Calculated properties

Na on Ge's site in Ge4SeS3 (P-1) (an ordered alloy, on the 2i site with 3 S neighbours at a mean 2.44 Å) was studied in DD-RSH-CAM, where its r_min(Na–S), charge state q = -1 equals 2.75 angstrom and its sodium displacement from the lattice site in the -1 charge state equals 0.26 angstrom.